Simulation summary

monoclinic ZrO₂ (P2₁/c, monoclinic), hydrogen–hydrogen complex (Hᵢ–Hᵢ), charge -1, spin 1/2, about C1 symmetry, nucleus: Zr with 7 O at 2.04 to 2.31 Å, 4.01 Å from the atom with the most spin; hybrid DFT (HSE06) (remark: this charge is never the stable one); net spin on the atom (in its Voronoi cell): 0.022 electrons; net s spin on the atom (in its PAW sphere): 0.002 electrons; net d spin on the atom (in its PAW sphere): 0.017 electrons
Si_Al in RuAl(100) (Al termination, depth 5.8 Å); RPBE on rescaled rev-vdW-DF2 geometries (remark: the same calculation in rev-vdW-DF2 missed its lab check on pure metals); substitution energy (Si taken from solid Si, Al returned to solid Al): -0.36 eV
single gas-phase pair of neutral Ca and Sn atoms, lowest state found, head-on (180° c.m. scattering), c.m. energies; scalar-relativistic r2SCAN (remark: not checked against measurements); distance of closest approach (at 1000 eV): 0.603 Å; distance of closest approach (at 3000 eV): 0.4104 Å
WSi2 (I4/mmm), Au migration by the interstitial mechanism; DFT (r2SCAN); magnetic moment of Au (at the transition state): 0.0 μB; relaxation volume (at the transition state): 27.7 Å³; shortest Au-Si distance (at the transition state): 2.21 Å; shortest Au-W distance (at the transition state): 2.61 Å
PO₂(OH) → PO(OH) + O (gas phase); B2GP-PLYP-D3(BJ)//ωB97X-D3(BJ) (remark: not checked against measurements); bond dissociation energy at 0 K: 4.88 eV
oxidation by aqueous H₂O₂ of the Si-Si bond at a (100)-like SiH₂-Si edge site of the H-terminated Si10 cage model of silicon, 3 extra explicit H2O, [etchant] = 1 M, multistep oxidation pathway; ωB97M-V/SMD//B3LYP-D4 (remark: this method missed its lab check; a lower path may exist); Gibbs energy barrier at 25 °C (largest rise from the reactants or any minimum reached first): 129.2 kJ/mol; log10 of the Eyring rate per bond in s⁻¹ (25 °C, 1 mol/L of etchant): -9.8; log10 of the second-order Eyring rate constant per bond in L mol⁻¹ s⁻¹ (25 °C, dilute limit): -9.8
amorphous Al2O3 with 7.2 OH per nm², reaction O-H* + MoCp2H2 → O-MoH2(C5H5)* + CpH (MoCp2H2 = bis(cyclopentadienyl)dihydridomolybdenum) at a full inhibitor layer of acetylacetone (enol) (bound by Hacac + OH* → C5H7O2* + H2O; 3.6 per nm²), less one molecule per cell,, 1.11 nm² cell; HSE06-D3(BJ)//r2SCAN+rVV10 (remark: not checked against measurements; one patch of a glass that a learned potential made; the separated products may be too high; the slab has a lower form); reaction energy (from the separated reactants to the separated products): 1.48 eV
substitutional N at the O site in a-InGaZnO with In:Ga:Zn = 1:4:1, O site originally coordinated by three Ga atoms at 1.80, 1.81 and 2.03 Å; DD-PBE0 (remark: a learned potential made the glass; not checked against measurements, and a related check on crystals missed; one site in one model); reaction energy of filling the O vacancy (negative if favourable) (from ½N2, charge 0 when empty and -1 when filled, Fermi level at the conduction band minimum): 0.51 eV; reaction energy of filling the O vacancy (negative if favourable) (from ½N2, charge +2 when empty and -1 when filled, Fermi level at the conduction band minimum): -2.80 eV
oxygen vacancy in TaN(001)/amorphous SiO₂/TaN(001) capacitor stack with 4.0 nm⁻² of additional oxygen, 2.2 Å from the outermost electrode layer at interface 1, site with 1 Si + 1 Ta nearest neighbours, areal density 8.0×10¹³ cm⁻²; DFT-PBEsol (remark: one site in one model; not checked against measurements); formation energy at the electrode's Fermi level (against O2 molecules): 5.87 eV; energy to move this site's O to the nearer interface (negative if favourable): 2.41 eV
gaseous Si(CH3)3(OC(CH3)(CHC(CH3)(O))); PBE0-D3(BJ); dipole moment: 4.29 D; HOMO energy: -6.84 eV; calculated HOMO-LUMO gap: 5.85 eV; zero-point energy: 587.0 kJ/mol; standard entropy at 298 K: 519 J/(mol K)
HF on unpassivated hexagonal La₂O₃(0001), coverage 0.83 per nm², reacted: split into F (on La) and H (on O), 1 F-H bond opened; r2SCAN+rVV10; nonlocal dispersion term of the adsorption energy: -0.08 eV
asymmetric 26.5° grain boundary (7 -12 4)/(-13 -6 2) (Σ19) in fcc Ir; DFT (r2SCAN); radius of the largest interstitial hole, to the nearest nucleus: 2.23 Å
amorphous HfO2 with 6.7 OH per nm², inhibitor layer of HCOOH (bound by HCOOH + OH* → CHO2* + H2O), 1.19 nm² cell; ωB97M-V//r2SCAN+rVV10 (remark: r2SCAN+rVV10 missed its lab check on layers' densities and losses; one patch of a glass that a learned potential made); reaction energy per added molecule (from 5 to 5.9 per nm²): -0.08 eV; reaction energy per added molecule (from 5.9 to 6.7 per nm²): 0.13 eV
tetragonal GeO₂, tantalum in an interstitial position, growth conditions chosen to minimise the dopant's formation energy, Ta chemical potential -4 eV referenced to the element; r2SCAN with HSE06 band edges (remark: a lower state may be missing; an unsure finite-size correction; not checked against measurements); formation energy with Fermi level at valence band top (charge +5): -4.65 eV; formation energy with Fermi level at valence band top (charge +4): -2.32 eV; formation energy with Fermi level at valence band top (charge +3): -0.64 eV; formation energy with Fermi level in mid gap: 4.74 eV
Ba5Ga5Pb (P-6m2), r2SCAN structure; PBEsol + Boltzmann transport with a constant relaxation time (remark: the same calculation in r2SCAN missed its lab check on Hall coefficients for a constant mean free path; may not be converged); ordinary weak-field Hall coefficient at 295 K (negative if electron-like) (field along a): 12.9 ×10⁻¹⁰ m³/C; ordinary weak-field Hall coefficient at 295 K (negative if electron-like) (field along c): -11.0 ×10⁻¹⁰ m³/C; ordinary weak-field Hall coefficient at 295 K (negative if electron-like) (averaged over directions): 4.92 ×10⁻¹⁰ m³/C
reaction Al(acac)Cl2* → Al(acac)Cl* + Cl* on Al-terminated θ-CuAl2(001), acac: acetylacetonate; r2SCAN+rVV10//rev-vdW-DF2 (remark: the same calculation in rev-vdW-DF2 missed its lab check; an adsorbate has partly split); activation barrier from the adsorbed reactant: 0.20 eV
Zr₂Si (I4/mcm, tetragonal), Zr-Si divacancy; PBEsol + transition-state theory with r2SCAN vibrations (remark: the same calculation in r2SCAN missed its lab check on diffusion in compounds; its lowest form is 2 × Si vacancy plus Si on Zr's site; a lower path may exist); log10 of the defect's own diffusion coefficient in cm²/s at 300 °C (in the basal plane): -16.1
Nb (Im-3m), interstitial N; DFT (r2SCAN); relaxation volume (216-site supercell): 7.0 Å³; distance from the defect atom to the nearest Nb atom: 2.04 Å; Bader charge of the N defect atom: -1.74 e
β-Ga₂O₃ (C2/m, monoclinic), substitutional zirconium impurity at the gallium site, BTE-RTA at 300 K, defect density 1e20 cm⁻³, oct. Ga site, defect charge +1, no ph-e scattering; r2SCAN + T-matrix and Boltzmann transport (remark: this method missed its lab check on dopants that give free carriers; the defect's scattering is probably a little low); phonon frequency (below which 50% of the heat is carried): 2.1 THz; phonon mean free path (below which 50% of the heat is carried): 77 nm
gas-phase ion-pair formation e⁻ + Te(tBu)2 → Te(tBu)⁻ + tBu⁺ + e⁻; CCSD(T)//ωB97X-D3(BJ) (remark: not checked against measurements); thermochemical threshold energy at 0 K: 6.96 eV
amorphous SiO2 with 4.1 OH per nm², reaction O-H* + AlMe2(OiPr) → O-AlMe(OiPr)* + CH4 (first ligand exchange), 1.45 nm² cell; rev-vdW-DF2//r2SCAN+rVV10 (remark: not checked against measurements; includes a rearrangement after desorption; one patch of a glass that a learned potential made; the reference surface relaxed to a lower form); desorption energy of the gaseous product: -0.75 eV
cyclo[CH₂CH₂CH₂CH₂CH₂CH]* → cyclo[CH₂CH₂CH₂CH₂CHCH]* + H* on Si-terminated tetragonal MoSi₂(112); rev-vdW-DF2 (remark: not checked against measurements); reaction energy (each species adsorbed separately): 0.30 eV
reaction Ni(CH2CHCH2)(Cp)* + H* → Ni(Cp)* + CH3CHCH2* on Ni(111); rev-vdW-DF2 (remark: this method puts whole depositions too far uphill); reaction energy (each species adsorbed separately): -1.27 eV
free-standing fluorite (Fm-3m) CeO₂(111) slab with 5 cation layers, pristine surface; r2SCAN+rVV10 (remark: not checked against measurements); mean bond length of O bound to 3 cations (at the surface): 2.34 Å; mean bond length of O bound to 4 cations (at the surface): 2.34 Å
low-density amorphous InGaZnO₄ (5.24 g/cm³), In atom (with a share of the trapped electrons; neighbours O at 2.14, 2.22 and 2.27 Å; nearest metal Zn at 2.80 Å; 3.99 Å from the defect) at interstitial H (charge -1; as a hydroxyl; nearest metals Ga at 2.3 Å, Zn at 2.6 Å, Ga at 2.7 Å, Ga at 3.0 Å and In at 3.6 Å); LAK on r2SCAN geometries (remark: such values missed their lab check, which had only other elements; a learned potential made the glass; metals trap two of the electrons, and in HSE06 such forms are almost never as stable as charge +1); quadrupole coupling C_Q of ¹¹⁵In: 398 MHz; field-gradient asymmetry η: 0.69
gaseous GeF4(AsH3); PBE0-D3(BJ); dipole moment: 1.47 D; HOMO energy: -8.26 eV; calculated HOMO-LUMO gap: 6.41 eV; zero-point energy: 85.7 kJ/mol; standard entropy at 298 K: 423 J/(mol K); harmonic wavenumber of the strongest infrared band: 790 cm-1
CoSi₂(111) (bare, Si-Co-Si termination), Cl atom (bonded to Si and Co of the surface) of reacted SiH3Cl (split into SiH3 (on Co and Si) and Cl (on Co and Si)), coverage 0.91 × 10¹⁴ cm⁻²; r2SCAN ΔSCF on r2SCAN+rVV10 geometries (remark: not checked against measurements; other products may be lower); core-level Cl 2p3/2 binding-energy shift (relative to Cl bonded to Si in gaseous SiH3Cl, after adding the adsorbate-free surface's work function): -2.17 eV; initial-state part of the Cl 2p3/2 shift (relative to Cl bonded to Si in gaseous SiH3Cl, after adding the adsorbate-free surface's work function): 1.22 eV; final-state (screening) part of the Cl 2p3/2 shift (relative to Cl bonded to Si in gaseous SiH3Cl, after adding the adsorbate-free surface's work function): -3.39 eV
the aqueous cleavage of the Hf-O bond of Hf(OH)3-OZr(OH)3 (a cluster model of doped or mixed HfO2) by HF, 3 further explicit waters, etchant at 1 mol/L, a path on which the metal first binds the new group; B3LYP-D4/C-PCM (remark: this method missed its lab check; the metal has fewer neighbors than in many solids, so may react far more easily than its film; the metal may hold too few waters; ωB97M-V's barriers on metals are below measured ones; forms with a further bridge, which can be much lower, were left out); Gibbs energy rise at 25 °C (between the two points that set ωB97M-V's barrier): 57.6 kJ/mol
N adatom on a freestanding 2H-MoS₂ monolayer; r2SCAN+rVV10 (remark: the same atoms are lower as another defect; not checked against measurements); formation energy when neutral (from N2 gas): 3.67 eV
MgAl2O4 spinel (Fd-3m), Li on Mg's site, in the growth that favours it most, with chemical potentials relative to the elements of -2.97 eV for Li and -4.97 eV for Mg; r2SCAN with HSE06 band edges + a polaron self-interaction correction (remark: not checked against measurements); formation energy with Fermi level at valence band top (charge 0): 1.63 eV
4H-SiC (P6₃mc, hexagonal), vacancy–magnesium complex (v_C–Mg_Si), 4H polytype, charge -1, spin 1/2, on the hexagonal site of C and the quasi-cubic site of Si, about Cs symmetry, nucleus: Si with 4 C at 1.88 to 1.89 Å, 3.01 Å from the atom with the most spin; hybrid DFT (HSE06); net spin on the atom (in its Voronoi cell): 0.021 electrons; net s spin on the atom (in its PAW sphere): 0.003 electrons; net p spin on the atom (in its PAW sphere): 0.006 electrons; net d spin on the atom (in its PAW sphere): 0.004 electrons
an adlayer of dmpd on Ru(0001), 1.59 nm² cell, dmpd: 2,4-dimethylpentadienyl; RPBE//rev-vdW-DF2 (remark: not checked against measurements); mean formation energy per adsorbate (0.6 per nm², against CH4(g) and H2(g)): 6.95 eV; mean formation energy per adsorbate (1.3 per nm², against CH4(g) and H2(g)): 7.17 eV; mean formation energy per adsorbate (1.9 per nm², against CH4(g) and H2(g)): 7.31 eV; mean formation energy per adsorbate (2.5 per nm², against CH4(g) and H2(g)): 7.86 eV; mean formation energy per adsorbate (3.8 per nm², against CH4(g) and H2(g)): 8.47 eV